Calculated properties

substitutional Cl at the O site in amorphous InGaZnO4, at an O site originally bonded to Ga at 1.86 Å, Zn at 1.97 Å, In at 2.21 Å / HSE (remark: a learned potential made the glass; not checked against measurements; one site in one model; in a larger cell the conduction band may take its electrons; includes a lasting rearrangement of the glass) / (+1/−1) defect level below the bottom of the conduction band: -0.68 eV